DFT results

## bare Mo(110) surface, Cl atom (bonded to Si) of intact adsorbed SiH3Cl, surface coverage 0.89 nm⁻²
r²SCAN+rVV10 results
remark: at best metastable, as a reacted form is lower
bonded Cl–Si distance: 2.06 Å
height relative to the topmost heavy atom of the surface before adsorption: 3.9 Å

## bare Si(100), with buckled dimers (p(2×2)), Cl atom (bonded to Si of the surface; one of 2 alike) of reacted MoCl5 (split into Cl3Mo (on Si) and 2 × Cl (on Si)), coverage 0.85 per nm²
r²SCAN+rVV10 results
remark: other products may be lower
chlorine–silicon bond distance to the surface: 2.07 Å
height relative to the topmost heavy atom of the surface before adsorption: 1.7 Å

## bare Cu(110) surface, Cl atom (in ClH2Si; bonded to Si) of the adsorbed product of the step SiH2Cl2 → SiH2Cl* + Cl*, surface coverage 0.93 nm⁻²
r²SCAN+rVV10 results
remark: the product may have lower forms
bonded Cl–Si distance: 2.08 Å
height relative to the topmost heavy atom of the surface before adsorption: 2.9 Å